DFT results

monoclinic Ga₈Ir₂Rh [C2/m, monoclinic] / r²SCAN / volume-specific absorption cross-section σ_abs/V of a small sphere in H₂O (400–700 nm) 12 μm²/μm³ / volume-specific absorption cross-section σ_abs/V of a small sphere in H₂O (700–1350 nm) 5.0 μm²/μm³
orthorhombic Rh₅V₂Ge [Pbam, orthorhombic] / r²SCAN / volume 14 A^3/atom